1. Mn substituting for Al at the Σ5 (210)[001] symmetric tilt grain boundary in CsCl-type RuAl, substituting for Al 2.1 Å from the boundary plane, one solute atom per 1.19 nm²: r2SCAN (remark: not checked against measurements) ΔE_seg from a substitutional site in bulk RuAl (negative = attractive) 0.01 eV